Calculated properties

Compound	Space group	Case	Functional	Remark	Conduction-band effective mass [mₑ]
La2Ti2O7	Cmc21	-	PBE+U	-	2.10
Zn2SnGeN4	Pc	-	PBE	doubtful: the differences between the cells may be largely numerical noise or rounding	0.09
Sn3Ge3N8	R3	-	PBE+D3	-	0.14
In4Se3S	Cm	under biaxial strain of -3% in the (100) plane	PBE+D3(BJ)	-	0.12
InGaSe2	P-6m2	+0.8% biaxial strain in the (0001) plane	r2SCAN+D3(BJ)	-	0.12
HfZrO4	P-4m2	-	r²SCAN	-	0.92
KCO2	Pbam	applied [010]–[001] shear of +3%	PBEsol	-	1.43
MgZnO2	Cm	-	r²SCAN	-	0.30
α-PbO	P4/nmm	-	PBEsol	-	0.31
GeSi3O8	C2	under biaxial strain of +0.8% in the (001) plane	LDA	-	0.57
ScPO4	I-4	-	PBEsol	doubtful	5.44
Ruddlesden-Popper Sr2ZrO4	I4/mmm	at 8 GPa	MS2	doubtful	0.50